First-principles data

Calculations on a single W adatom on the Mo(110) surface whose outermost layer is one-quarter Ru with RPBE (remark: the same calculation in r2SCAN+rVV10 missed its lab check on metal adatoms; the added element's arrangement is assumed) yield an adsorption energy from the free atom (negative if bound) of -6.285 eV. Calculations on In on Hf's site next to S on O's site in monoclinic HfO2 in P21/c (charge +1, on the O site with 3 Hf at 2.04 to 2.14 Å) with r²SCAN (remark: such values missed their lab check) yield an initial-state O 1s binding-energy shift from the perfect crystal (one atom 2.0 Å from the defect's centre) of 2.19 eV, an initial-state O 1s binding-energy shift from the perfect crystal (mean over 2 atoms 2.4 Å from the defect's centre) of 0.23 eV, an initial-state O 1s binding-energy shift from the perfect crystal (one atom 2.6 Å from the defect's centre) of -0.05 eV, an initial-state O 1s binding-energy shift from the perfect crystal (one atom 3.2 Å from the defect's centre) of 0.30 eV, an initial-state O 1s binding-energy shift from the perfect crystal (mean over 2 atoms 3.3 Å from the defect's centre, the lower in value of 2 sorts there) of 0.29 eV and an initial-state O 1s binding-energy shift from the perfect crystal (one atom 3.3 Å from the defect's centre, the higher in value of 2 sorts there) of 0.41 eV.